Simulation summary

ThSbTe (#129); vdW-DF-cx; enthalpy of formation -1.07 eV atom⁻¹
ZrNb6 (I4/mmm); DFT (PBEsol); net magnetization 0.00 μ_B/atom
BaRh2B2 (#139); DFT (PBEsol); net magnetization 0.00 μ_B/atom
MoO3 (P63/m); r2SCAN+rVV10; ρ 3.99 g/cm³; energy relative to competing phases 57 meV per atom; cohesive energy 5.67 eV atom⁻¹ [experimental value: MoO3 (Pnma): density 4.7 g/cm³ (298 K); MoO3 (rhombic, Pnma): cohesive energy 5.5367 eV per atom (0 K)]
KGaGe (#194), wavelength: 633, thickness: 10; DFT (PBE); optical reflectance for 633 nm light 33 %; LSPR quality factor −ε′/ε″ (λ = 633 nm) 0.00; color coordinate L* 66; CIELAB red–green component 4; b* (yellowness/blueness) -17; metric chroma (C*) 18
LuInS2 (R-3m); HSE06 hybrid DFT; theoretical smallest direct gap 2.57 eV
PtN2 (Pa-3); r2SCAN meta-GGA; static k value 19.4
LaAcI2Br4 (Pm); HSE06 hybrid DFT; theoretical E_gap 4.17 eV
Ti2RuIr (Fm-3m); DFT-LDA; μs (repulsion due to spin fluctuations) 0.20
Ti5Ga2C3 (#166); r2SCAN meta-GGA; cell volume per atom 12.9 A^3/atom
Ca3In2N4 (Pnnm); HSE06 hybrid DFT; theoretical smallest direct gap 1.66 eV; ρ 4.88 g/cm³
InSn (#198); r2SCAN meta-GGA; theoretical E_gap 0.00 eV [experimental value: InSn (phase not stated): band gap 0 eV (a metal, no gap)]
NiBeSi (#216); a learned potential, on a structure that the potential relaxed and DFT didn't; volume of the MLFF-optimized structure without DFT optimization 11.82 A^3/atom; MLFF formation energy E_form of the MLFF-optimised structure without DFT re-optimisation -0.208 eV atom⁻¹; MLIP energy above competing phases (MLIP-relaxed structure, no DFT relaxation) 173 meV per atom
Cs3AsO4 (I-43m); r2SCAN meta-GGA; enthalpy of formation -1.73 eV atom⁻¹ [experimental value: Cs3AsO4 (phase not stated): formation enthalpy -1668.5 kJ/mol (298.15 K)]
BaHf4S8 (#160); r2SCAN meta-GGA; ρ 5.28 g/cm³; energy relative to competing phases -11 meV per atom; cohesive energy 5.86 eV atom⁻¹; electronic density of states at the Fermi level N(EF) 0.34 per eV per atom
Cs2NaBi (F-43m), temperature: 300; PET-OMAD, anharmonic (SCPH), static frequency at 300 K (on a structure that the potential relaxed and DFT didn't); static frequency of the lowest-lying zone-centre optic mode at 300 K by SCPH with a machine-learning interatomic potential 47 1/cm
Au2O(SeO3)2 (#32); HSE06 hybrid DFT; theoretical smallest direct gap 2.59 eV; theoretical Eg (with SOC) 2.44 eV
NbReB2 (#38); time-dependent LDA; main peak position of the TDDFT energy-loss function 25.7 eV
FeNiP4 (#4); DFT (PBE); enthalpy of formation -0.48 eV atom⁻¹
LiSc3O (Pm-3m); r2SCAN meta-GGA; enthalpy of formation -1.15 eV atom⁻¹
Li2AgH2 (#139); r2SCAN meta-GGA; enthalpy of formation -0.23 eV atom⁻¹
NaAu4Zn4 (#127); r2SCAN meta-GGA; cell volume per atom 18.7 A^3/atom
Ga2Si5N8 (#6); r2SCAN meta-GGA; enthalpy of formation -0.90 eV atom⁻¹
BaAuAs (Cmcm); r2SCAN+rVV10; net magnetization 0.00 μ_B/atom
TlSrI3 (#148); r2SCAN+rVV10; cell volume per atom 46.8 A^3/atom
AgBiO2 (P21/m); r2SCAN meta-GGA (remark: without LO-TO splitting); ω_max(Γ) 573 1/cm
niobium diboride (#141); PBEsol, quasi-harmonic to first order; average linear thermal expansion coefficient at 300 K (PBEsol) 5.8 ppm/K; average linear thermal expansion coefficient from 300 to 1000 K calculated with PBEsol 7.6 ppm/K; thermodynamic Gruneisen parameter γth from PBEsol at T = 300 K 1.70 [experimental value: NbB2 (P6/mmm): linear thermal expansion coefficient 8 10⁻⁶/K]
TiOsS (#216); DFT (PBEsol); cell volume per atom 15.7 A^3/atom
Th2O3Te (#129); r2SCAN meta-GGA; ρ 9.05 g/cm³; energy relative to competing phases 0 meV per atom; cohesive energy 7.32 eV atom⁻¹
ZnPbP14 (#62); r2SCAN meta-GGA; net magnetization 0.00 μ_B/atom
InPb2Bi (#123); r2SCAN+rVV10; cell volume per atom 30.0 A^3/atom
LiAuI4 (#14); r2SCAN+D4, averaged at 300 K; mean hole effective mass mh* 2.01 mₑ